{"formula": "amorphous HfO2 with 6.7 OH per nm²", "case": "reaction C4H7O2* + H2O → nPrCOOH + OH* at a full inhibitor layer of butanoic acid (bound by nPrCOOH + OH* → C4H7O2* + H2O; 5.0 per nm²), 1.19 nm² cell, gas at 10 Pa", "xc": "transition-state theory on optB88-vdW//r²SCAN+rVV10", "remark": "r2SCAN+rVV10 missed its lab check on layers' densities and losses; an upper limit; one patch of a glass that a learned potential made; the adsorbed product is no minimum; the loss may only thin the layer; the products lie above the transition state; the saddle covers only an earlier part of the step; the saddle may be that of another motion; the top comes before the co-reactant splits; with estimated vibrations", "log10 of the net turnover frequency in s⁻¹ at 150 °C, neglecting competing reactions": -8.7, "log10 of the net turnover frequency in s⁻¹ at 250 °C, neglecting competing reactions": -5.7, "log10 of the net turnover frequency in s⁻¹ at 350 °C, neglecting competing reactions": -3.7, "log10 of the net turnover frequency in s⁻¹ at 450 °C, neglecting competing reactions": -2.3}